Compound & Symmetry & System & Theory & Remark & Result \\
\hline
In2S2Se & R-3m & - & HSE06+D3(BJ) & - & calculated E_gap 0.93 eV \\
As₂SSe₂ & R3̄m & - & rev-vdW-DF2 & - & me* 0.11 m_e \\
NbCo₃NiAg & Cm & Cm-ordered, unlike-pair fraction 33% & r2SCAN & - & calculated E_gap 0.00 eV \\
Al₄InP₂Sb₃ & Imm2 & - & r2SCAN & - & average volume per atom 26.6 A^3/atom \\
TiTcNiAl & F4̄3m & - & mTASK & - & calculated E_gap 0.00 eV \\
Cu4CdHgCl8 & Amm2 & on the lattice of Cu4CdHgBr8 & r²SCAN+D3(BJ) & - & me* 0.36 m_e \\
InBi & Fm3̄m & - & PBEsol & - & density of states within about 0.2 eV of the Fermi energy 0.636 states/eV per atom; ⟨vF⟩ 11.00 10⁵ m/s \\
VCo7 & P-6m2 & - & PBEsol & doubtful & density of states within about 0.2 eV of the Fermi energy 0.966 states/eV per atom; electron spin polarization in an energy window around EF -44.08 %; Hill-averaged shear modulus GH 124.1 GPa; Young's modulus (Voigt–Reuss–Hill average) 318.6 GPa; elastic stiffness constant C11 414.9 GPa; elastic stiffness constant C12 183.4 GPa \\